compound & space group & case & functional & transition level ε(+1/0) measured from the VBM [eV] & transition level ε(+1/0) measured down from the CBM [eV] & transition level ε(0/-1) measured from the VBM [eV] & transition level ε(0/-1) measured down from the CBM [eV] \\
\hline
NaBH4 & P42/nmc & Ca_Na center & r2SCAN with HSE06 band edges & 6.44 & 1.18 & 7.18 & 0.44 \\